First-principles data

r2SCAN+rVV10 run on propene adsorbed on α-cristobalite SiO2(101) with 4.9 single silanols per nm², coverage 0.61 per nm², intact finished: Bader net charge on the adsorbed molecule or its fragments = 0.05 e, adsorption-induced vacuum level shift = -0.14 eV
rev-vdW-DF2 run on Me-amd adsorbed on Ru(10-15), Me-amd: N,N'-dimethylacetamidinate finished: net adsorbate charge (Bader partitioning of the electron density) = -0.33 e, ΔΦ_ads at an area of 1.35 nm² per adsorbate = -0.84 eV, highest adsorbate normal-mode frequency (harmonic approximation) = 3057 cm-1
rev-vdW-DF2 run on cyclo[CCHCHCHCH] adsorbed on Rh(111) precovered with 3.0 I per nm², surface cell area 1.01 nm² finished: net adsorbate charge (Bader partitioning of the electron density) = -0.33 e, work function shift upon adsorption = -0.26 eV, highest adsorbate normal-mode frequency (harmonic approximation) = 3099 cm-1
r2SCAN+rVV10 run on CF adsorbed on Cl-terminated Si(100)-(2×1) with one Cl per dimer atom, molecularly adsorbed at 0.85 per nm² (remark: the gap nearly closes, so it's sensitive to the cell and method; at best metastable, as a reacted form is lower in r2SCAN+rVV10) finished: Bader net charge on the adsorbed molecule or its fragments = -1.06 e, adsorption-induced vacuum level shift = 0.09 eV, absolute value of the Hirshfeld magnetic moment on the adsorbate = 0.66 μ_B